N<sub>2</sub>H<sub>4</sub>* dissociation to NH<sub>2</sub>NH* + H* on NH/Mo(321) with 12.6 NH species/nm², supercell area of 1.11 nm² by harmonic transition-state theory on r2SCAN+rVV10//rev-vdW-DF2 (remark: the same calculation in rev-vdW-DF2 missed its lab check on clean surfaces' barriers) => log₁₀ of the forward rate constant k<sub>f</sub> (s⁻¹) at 200 °C 7.8, log₁₀ of the forward rate constant k<sub>f</sub> (s⁻¹) at 300 °C 8.7, log₁₀ of the forward rate constant k<sub>f</sub> (s⁻¹) at 400 °C 9.3, log10 k<sub>b</sub> (s⁻¹ per site, unit coverages) at 300 °C -3.5
reaction RuCp2* + O* → Ru(Cp)* + cyclo[CH(O)CHCHCHCH]* on Ru(10-15) precovered with 8.9 O per nm², supercell area of 1.69 nm² by harmonic transition-state theory on rev-vdW-DF2 (remark: this method missed its lab check on clean surfaces' barriers; the layer rearranges into a higher form than its reference, and a lower one may exist; an adsorbate's ring lies on the surface, and has nearly left its metal; the layer rearranges into a lower form than its reference; the layer has a lower arrangement that the search missed; the barrier may be far too high, as the path may not begin at the reactant's lowest pose; the search may have missed a lower arrangement of the layer; the barrier may be too low, as DFT didn't follow the whole path; a lower path may have been missed; only an estimate, as no saddle converged; may be too fast, as any rise to the separated fragments isn't counted) => common logarithm of the rate constant of the forward reaction in s⁻¹ per site, at 200 °C and unit coverages -12.1, common logarithm of the rate constant of the forward reaction in s⁻¹ per site, at 300 °C and unit coverages -7.6, common logarithm of the rate constant of the forward reaction in s⁻¹ per site, at 400 °C and unit coverages -4.5